r2SCAN predicts that K2CuP2O7 (Pnma, #62) has a C44 of 19.2 GPa, a C55 of 10.5 GPa and a C66 of 15.7 GPa.
r2SCAN predicts that Y4Mg3Rh2 (P2/m, #10) has a C44 of 32.5 GPa, a C55 of 31.0 GPa, a C66 of 28.2 GPa, a C15 of 4.5 GPa, a C25 of 5.2 GPa and a C35 of 4.6 GPa.
r2SCAN gives Y2Au4Zn (C2/m) a C46 of 6.6 GPa.
r2SCAN gives MgSi (P2_1/m, #11) a C11 of 131 GPa, a C12 of 42.3 GPa, a C13 of 45.1 GPa, a C22 of 147 GPa, a C23 of 25.4 GPa and a C33 of 96.7 GPa.
r2SCAN gives NaPd3Si2 (Imm2, #44) a C44 of 46.2 GPa, a C55 of 58.9 GPa and a C66 of 45.0 GPa.
r²SCAN+rVV10 predicts that SnN2F4 (P-1, #2) has a C24 of 0.0 GPa, a C25 of 0.2 GPa, a C26 of -0.2 GPa, a C34 of -0.4 GPa, a C35 of -0.4 GPa and a C36 of 1.0 GPa.
r2SCAN gives CaCF (C2/m, #12) a C46 of 16.6 GPa.
r2SCAN gives Mg3Ir (P6_3/mmc, #194) a C11 of 133 GPa, a C12 of 82.8 GPa, a C13 of 38.2 GPa, a C33 of 164 GPa and a C44 of 29.0 GPa.